Computed values

Q: What does r2SCAN-D4//ωB97X-D3(BJ) give for the electron-induced heterolytic cleavage SeOF2 → SeOF⁺ + F⁻ in the gas phase (remark: not checked against measurements)?
A: The thermochemical threshold at 0 K is 10.38 eV.

Task: estimate the ωB97M-V//ωB97X-D3(BJ) result for the gas-phase ion-pair formation e⁻ + i-C3F7I → CF3CFICF2⁺ + F⁻ + e⁻ (parent molecule: heptafluoro-2-iodopropane) (remark: not checked against measurements).
Answer: thermochemical threshold at 0 K 10.16 eV

Q: What does PBE0-D3(BJ)//ωB97X-D3(BJ) give for the EI fragmentation BF2(OH2) + e⁻ → [H2O]⁺ + BF2 + 2e⁻ (gas phase) (remark: not checked against measurements)?
A: The thermochemical threshold at 0 K is 12.67 eV.

Task: estimate the PBE0-D3(BJ)//ωB97X-D3(BJ) result for PF3⁻ formation via the gas-phase ion-pair process Cr(PF3) + e → PF3⁻ + Cr⁺ + e (remark: not checked against measurements).
Answer: thermochemical threshold at 0 K 7.38 eV

Task: estimate the B2GP-PLYP-D3(BJ)//ωB97X-D3(BJ) result for the gas-phase dissociative ionization e⁻ + TeCl(OMe) → TeCl⁺ + OCH3 + 2 e⁻ (remark: not checked against measurements).
Answer: thermochemical threshold at 0 K 11.04 eV

Task: estimate the PBE0-D3(BJ)//ωB97X-D3(BJ) result for the electron-attachment-induced fragmentation of vapor-phase NbO2(OH) into NbO(OH)⁻ and neutral O (remark: not checked against measurements; a ground state's spin is unsure).
Answer: thermochemical threshold at 0 K 5.48 eV

Q: What does CCSD(T)//ωB97X-D3(BJ) give for the gas-phase dissociative ionization e⁻ + AsH2(vinyl) → AsH2⁺ + C2H3 + 2 e⁻ (remark: not checked against measurements)?
A: The thermochemical threshold at 0 K is 12.35 eV.

Q: What does PBE0-D3(BJ)//ωB97X-D3(BJ) give for the gas-phase dissociative ionization e⁻ + Si(CF3)Cl3 → SiCl3 + CF3⁺ + 2 e⁻ (remark: not checked against measurements)?
A: The thermochemical threshold at 0 K is 12.45 eV.

Task: estimate the PBE0-D3(BJ)//ωB97X-D3(BJ) result for the electron-induced heterolytic cleavage CHFBrI → CFBrI⁺ + H⁻ in the gas phase (remark: not checked against measurements).
Answer: thermochemical threshold at 0 K 11.14 eV

Task: estimate the ωB97M-V//ωB97X-D3(BJ) result for the formation of the CO⁺/Fe(C4H6)(CO)⁻ ion pair in electron collisions with free Fe(C4H6)(CO)2 molecules (ligand: butadiene) (remark: not checked against measurements; a ground state's spin is unsure).
Answer: thermochemical threshold at 0 K 14.51 eV

Task: estimate the CCSD(T)//ωB97X-D3(BJ) result for the gas-phase dissociative ionization e⁻ + Ru(C2H4)(CO) → Ru(C2H4) + CO⁺ + 2 e⁻ (remark: not checked against measurements; some of this molecule's thresholds have a large triples correction; a ground state's spin is unsure).
Answer: thermochemical threshold at 0 K 16.11 eV

Task: estimate the r2SCAN-D4//ωB97X-D3(BJ) result for the gas-phase dissociative electron attachment e⁻ + GeMeCl2 → GeMeCl + Cl⁻ (remark: not checked against measurements).
Answer: thermochemical threshold at 0 K -0.74 eV

Task: estimate the PBE0-D3(BJ)//ωB97X-D3(BJ) result for the gas-phase dissociative ionization e⁻ + GaCl(NEt2) → GaCl⁺ + NEt2 + 2 e⁻ (remark: not checked against measurements).
Answer: thermochemical threshold at 0 K 10.62 eV

Q: What does B2GP-PLYP-D3(BJ)//ωB97X-D3(BJ) give for the gas-phase dissociative electron attachment e⁻ + SeCl(OMe) → Se(OMe)⁻ + Cl (remark: not checked against measurements)?
A: The thermochemical threshold at 0 K is 0.79 eV.

Task: estimate the ωB97M-V//ωB97X-D3(BJ) result for formation of rearranged OAc⁺ from Sn(OAc) by electron impact in the gas phase (other products: Sn + 2e⁻) (remark: not checked against measurements; an atom's spin-orbit lowering may be too small).
Answer: thermochemical threshold at 0 K 11.71 eV

Task: estimate the PBE0-D3(BJ)//ωB97X-D3(BJ) result for the gas-phase dissociative electron attachment e⁻ + BH2(OMe) → BH2 + OCH3⁻ (remark: not checked against measurements).
Answer: thermochemical threshold at 0 K 4.42 eV